According to PBEsol, orthorhombic La<sub>2</sub>CuO<sub>4</sub> (Cmce) has a density of states within about 0.4 eV of the Fermi level of 0.153 states/eV per atom.
At the HSE06 level, a neutral Ga-on-Eu antisite in EuGa4 (I4/mmm) (25-atom cell) (remark: doubtful) shows a density of states within about 0.4 eV of the Fermi level of 0.194 states/eV per atom.
At the LDA level, tetragonal MgAu<sub>14</sub>Al (P4/mmm) shows a density of states within about 0.4 eV of the Fermi level of 0.315 states/eV per atom.
At the PBEsol level, the Te<sub>Se</sub> defect (3-fold site) in rhombohedral LaZr<sub>4</sub>Se<sub>8</sub> (R-3m) (1-in-16 replacement) shows a density of states within about 0.4 eV of the Fermi level of 0.411 states/eV per atom.
At the r2SCAN+SOC level, triclinic SrHf<sub>14</sub>Si<sub>9</sub> (P1) (well-separated dopants) shows a density of states within about 0.4 eV of the Fermi level of 0.509 states/eV per atom.
According to PBEsol, the Mn<sub>N</sub>[0] defect in monoclinic Mn<sub>6</sub>N (C2/m) (28-atom simulation cell) has a density of states within about 0.4 eV of the Fermi level of 1.135 states/eV per atom.
At the HSE06 level, the Zn<sub>Ni</sub> defect in tetragonal Zr<sub>2</sub>Pt<sub>3</sub>NiSi<sub>4</sub> (P-4m2) (1-in-4 replacement) shows a density of states within about 0.4 eV of the Fermi level of 0.234 states/eV per atom.
At the r2SCAN+SOC level, rhombohedral Sb (remark: doubtful: the k-mesh, or the interpolation on it, may be too coarse) shows a density of states within about 0.4 eV of the Fermi level of 0.131 states/eV per atom.